First-principles data

| formula | symmetry | case | theory | remark | result |
|---|---|---|---|---|---|
| 2H-MoTe2 (P63/mmc) with Hf on 4.17% of the Mo sites (5.4×10²⁰ cm⁻³) | - | bulk layered crystal, periodic array of neutral dopants, at the undoped r2SCAN+rVV10 lattice, site symmetry mm2, no spin-orbit coupling | r2SCAN on r2SCAN+rVV10 geometries | not checked against measurements; another form is close in energy, and other methods may prefer it; its carriers are neither clearly free nor bound | change in CBM energy due to doping, with the host atom cores as reference 0.030 eV; spectral weight retained by the conduction band edge 92 %; Hf character of the CBM 0.6 %; conduction band edge spin splitting (minority minus majority) 0.062 eV |
| amorphous In-Ga mixed oxide with a molar In-to-Ga ratio of 1:1 | - | In atom (neighbours O at 2.01, 2.06, 2.09, 2.27 and 2.54 Å; nearest metal Ga at 3.30 Å; 3.92 Å from the defect) at an O vacancy with one H 3.2 Å away (charge 0; as H on metal; the missing O was bonded to 1 In and 2 Ga; the metals nearest to the vacant site are In at 1.6 Å, Ga at 2.0 Å, Ga at 2.7 Å, Ga at 3.5 Å and In at 3.7 Å) | HSE06 on r2SCAN geometries | not checked against measurements; a learned potential made the glass; this method's Ga and In couplings were 30 to 70% too small in two measured radicals; the isotropic part lacks core polarization; this form is never the stable one in HSE06 | ¹¹⁵In isotropic hyperfine coupling constant 55.1 MHz; ¹¹⁵In A-tensor principal value (smallest by absolute value) 53.0 MHz; principal ¹¹⁵In hyperfine coupling constant of intermediate magnitude 53.1 MHz; ¹¹⁵In hyperfine interaction along the principal axis of strongest coupling 59.2 MHz |
| amorphous La2Si2O7 | - | reaction Si-O + CH3OH → Si-OCH3 + H-O of one molecule with one Si-O bond, at one 1.64 Å bond picked as typical, with the attacked Si bonded to 4 O, and the leaving O to 1 Si and 2 La at angles of 95° and 118° to the bond | PBE0-D3(BJ) on r2SCAN+rVV10 geometries | the same calculation in r2SCAN+rVV10 missed its lab check on reaction energies; a learned potential made the glass; other bonds change too; the search is unsure in glasses with a metal; the molecule splits at another bond first | overall reaction energy from the free gas molecule and guest-free glass to the product (negative if downhill) 1.79 eV |
| a-InGaZnO (In:Ga:Zn = 1:1:2) | - | Ga atom (bonded to 4 O; 3.35 Å from the defect) at an O vacancy (charge 0; the missing O was bonded to 2 In and 1 Ga; nearest metals Ga at 1.5 Å, In at 1.7 Å, In at 2.2 Å, Ga at 3.3 Å and Ga at 3.5 Å) | HSE06 on r2SCAN geometries | such values missed their lab check; a learned potential made the glass | C_Q (e²qQ/h) of ⁷¹Ga 25.0 MHz |
| a-InGaZnO (In:Ga:Zn = 2:1:2) | - | O atom (bonded to 3 In; to 3 In and 1 Zn without the defect; 3.95 Å from the defect) at an O vacancy (charge +2; the missing O was bonded to 3 In; nearest metals In at 2.3 Å, In at 2.4 Å, In at 2.5 Å, Zn at 3.2 Å and In at 3.4 Å) | HSE06 on r2SCAN geometries | such values missed their lab check; a learned potential made the glass; includes a lasting rearrangement of the glass | ¹⁷O C_Q 3.57 MHz |
| (101)-oriented alpha-cristobalite SiO2 with 4.9 Q3 Si-OH surface sites per nm² | - | band of the Zr-O stretch of O bonded to Hf and Zr (mixed with the Zr-N stretch of N bonded to two C and Zr; Hf-O stretch of OH bonded to Hf and Zr; one mode per cell) at the reacting site after the step Hf-O-H* + Zr(NMe2)4 → Hf-O-Zr(NMe2)3* + HNMe2 (earlier: HfCl4 binds at O-H and loses Cl as HCl, then H2O replaces the grafted group's Cl with OH, releasing HCl (three times)), A_cell = 1.6 nm² | r2SCAN+rVV10 | the product may have lower forms; less sure, as it couples to atoms that were held | share of the assigned vibration in the band 28 % |
| ZrSiO4 | I41/amd | F on O's site next to a vacancy of O, charge 0, spin 1/2, about Cs symmetry, nucleus: Zr with 6 O at 2.11 to 2.27 Å and 1 F at 2.28 Å, 3.07 Å from the atom with the most spin | r2SCAN on HSE06 geometries | this charge is never the stable one | spin density integrated over the atom's Voronoi cell 0.234 electrons |
| amorphous Ga-Zn mixed oxide with a molar Ga-to-Zn ratio of 5:1 | - | O atom (bonded to 3 Ga at 1.86 to 1.90 Å), defect-free, melt-quenched sample 5 | LAK on r2SCAN geometries | such values missed their lab check; a learned potential made the glass | ¹⁷O C_Q 5.92 MHz |